[r2SCAN ΔSCF on r2SCAN+rVV10 geometries] hydroxylated monoclinic HfO2(-111), with 2.3 terminal OH and 2.3 bridging OH per nm², Hf atom (in C6H18HfN3; bonded to 3 N, and to 2 O of the surface) of reacted Hf(NMe2)4 (split into C6H18HfN3 (on Hf and O) and C2H7N (with H from the slab, with no bond to the surface)), coverage 0.76 per nm² (remark: not checked against measurements; other products may be lower; less sure for a transition metal in a compound): core-level Hf 4f7/2 binding-energy shift (relative to Hf bonded to 4 N in gaseous Hf(NMe2)4) = 0.39 eV, initial-state part of the Hf 4f7/2 shift (relative to Hf bonded to 4 N in gaseous Hf(NMe2)4) = 1.31 eV, final-state (screening) part of the Hf 4f7/2 shift (relative to Hf bonded to 4 N in gaseous Hf(NMe2)4) = -0.92 eV